Computed values

## BiTeS$_2$ (R3m, #160), spin-restricted
r²SCAN+rVV10 results
volume: 27 A^3/atom

## Cs2ZnSb2Te5 (P21/m)
HSEsol results
remark: the crystal is unstable
exothermicity of the O$_2$ uptake reaction: 4.39 eV per molecule

## FeAl2B2 (P4/mbm)
r2SCAN results
remark: the magnetic order is undecided
largest local moment: 0.72 μB
μ$_{0M}$: 0.00 T
abs((N_↑ − N_↓)/(N_↑ + N_↓)) at E$_F$: 0.00 %
min(E$_{non}$-FM) − E$_{FM}$: -3 meV per magnetic atom

## KLiMn5Cu2As5 (P4/nmm)
r2SCAN results
enthalpy of formation: -0.5 eV/atom

## ScAl$_3$O$_6$ (R3, #146), (2$\bar{1}$$\bar{1}$3) facet
r2SCAN results
surface energy σ: 1.9 J m-2

## vanadyl arsenate (Cc, #9)
r2SCAN results
B$_0$: 26 GPa

## CdAs (Pbca)
r2SCAN results
volume: 24 A^3/atom

## CoPd$_5$Si$_2$ (Pmn2$_1$, #31), (100) facet
r2SCAN results
WF: 4.3 eV

## ZnFeIn$_2$Ga$_2$O$_7$N (P3m1, #156)
r²SCAN+U results
density: 6.25 g/cm³
decomposition energy ΔE$_d$ (compound minus competing phases): 35 meV atom⁻¹

## Al$_2$Sn$_3$N$_4$ (P$\bar{3}$m1, #164)
r²SCAN+rVV10 results
enthalpy of formation: -0.5 eV/atom

## BaWC$_2$ (P1, #1)
r²SCAN+rVV10 results
volume: 20 A^3/atom

## Al2SiO5 (Pnnm)
r2SCAN results
modulus of elasticity in shear: 98 GPa
tensile modulus: 243 GPa
observed: shear modulus = 100.4 GPa (andalusite, single crystal, Voigt average from single-crystal constants, Brillouin scattering); Al2SiO5 (sillimanite, Pnma): Young's modulus = 236 GPa (single crystal, isotropic average)

## Cs3Mn3InAsF9 (C222)
r2SCAN results
enthalpy of formation: -2.6 eV/atom

## Ru$_2$O$_2$(SO$_4$) (P2/c, #13)
r²SCAN+rVV10 results
density: 4.77 g/cm³
decomposition energy ΔE$_d$ (compound minus competing phases): 242 meV atom⁻¹
cohesive energy: 4.71 eV/atom

## Cr$_5$VO$_{10}$ (P$\bar{1}$, #2)
r²SCAN+U results
largest local moment: 2.29 μB
μ$_{0M}$: 0.00 T
min(E$_{non}$-FM) − E$_{FM}$: -6.4 meV per magnetic atom

## triclinic WO3 (P-1), (001) surface
r2SCAN results
ionization potential (IP): 8.1 eV

## MgTiTe (P3m1)
r²SCAN+rVV10 results
volume: 28 A^3/atom

## Sn2RuSe6 (C2/m)
r²SCAN+rVV10 results
density: 6.38 g/cm³
decomposition energy ΔE$_d$ (compound minus competing phases): 183 meV atom⁻¹
cohesive energy: 3.61 eV/atom
DOS at the Fermi level: 0.19 per eV per atom

## caesium selenide (Fm$\bar{3}$m, #225)
r2SCAN results
density: 3.80 g/cm³
decomposition energy ΔE$_d$ (compound minus competing phases): -173 meV atom⁻¹
cohesive energy: 2.58 eV/atom
observed: Cs2Se (phase not stated): density = 4.39 g/cm³ (pycnometric), cohesive energy = 2.85 eV per atom (heats of formation)

## Ba₂CuTaTe₅ (Pm, monoclinic)
r2SCAN results
largest local moment: 0.49 μB
μ$_{0M}$: 0.00 T
abs((N_↑ − N_↓)/(N_↑ + N_↓)) at E$_F$: 0.00 %

## AgInF$_4$ (R$\bar{3}$m, #166)
DD-RSH-CAM with spin-orbit coupling results
calculated energy gap: 5.7 eV

## CuCoCr2Te6 (Cm)
r²SCAN+rVV10 results
density: 6.67 g/cm³
decomposition energy ΔE$_d$ (compound minus competing phases): 126 meV atom⁻¹
cohesive energy: 3.37 eV/atom
DOS at the Fermi level: 0.41 per eV per atom

## Si2O3I2 (P321)
the RPA on formation and cohesion (on r²SCAN's orbitals) results
E$_f$ (RPA): -2.08 eV/atom
cohesive energy in the random-phase approximation: 4.74 eV/atom

## NaPF6 (Fm-3m), (100) surface
r2SCAN results
surface energy σ: 0.1 J m-2